Computed values

We ran PBEsol on zinc-blende SiGe [F-43m] (pressure: 1.5 GPa) and found that its G_VRH is 58.21 GPa, its E_VRH is 143.0 GPa, its elastic stiffness c11 is 145.1 GPa, its elastic stiffness c12 is 58.96 GPa and its elastic stiffness c44 is 71.23 GPa.
We ran AM05 on Lu4Se5S [Pm] and found that its calculated band gap Eg is 1.55 eV.
When Be2Zn2Se3Te [R3m] is calculated with r²SCAN, the cell volume per atom is 21.4 Å³ per atom.
When AlBP2 [P3m1] (at 2.5 GPa) is calculated with r²SCAN, the cell volume per atom is 15.6 Å³ per atom.